Computed values

pristine (001) facet of m-HfO2, surface O atom (bonded to 4 Hf; 2.8 Å below the adsorbate-free surface's top heavy atom) beside reacted SiH(NMe2)3 (split into C4H13N2Si (on Hf and O) and C2H6N (on Hf)), coverage = 0.95/nm2 / r2SCAN ΔSCF on r2SCAN+rVV10 geometries (remark: its lab check passed, but had no case like this; the surface is metastable, as it has a lower form; other products may be lower) / O 1s BE (vs. E_vac of the adsorbate-free surface, one-point calibration to experiment): 536.10 eV / O 1s chemical shift referenced to the substrate's own O 1s line: 0.05 eV / initial-state O 1s chemical shift referenced to the substrate signal: 0.06 eV / core-hole screening contribution to the O 1s BE shift relative to the substrate signal: -0.01 eV
α-cristobalite SiO2(101) with 4.9 Q³ silanols/nm², surface O atom (bonded to Si, and to Al of the adsorbate; 0.3 Å below the adsorbate-free surface's top heavy atom) beside the adsorbed product of the step O-AlEt2* + O3 → O-AlEt(CH2CH2-OOOH)* (earlier: AlEt3 monomer binds at O-H and loses Et as C2H6), coverage = 0.61/nm2 / r2SCAN ΔSCF on r2SCAN+rVV10 geometries (remark: its lab check passed, but had no case like this; the product may have lower forms) / O 1s BE (vs. E_vac of the adsorbate-free surface, one-point calibration to experiment): 536.73 eV / O 1s chemical shift referenced to the substrate's own O 1s line: -1.24 eV / initial-state O 1s chemical shift referenced to the substrate signal: -1.04 eV / core-hole screening contribution to the O 1s BE shift relative to the substrate signal: -0.20 eV